Calculated properties

compound & symmetry & theory & total-energy difference E − E_P6/mmm [meV atom⁻¹] \\
\hline
WS$_{3}$ & P4/ncc & GGA-PBEsol & -272.6 \\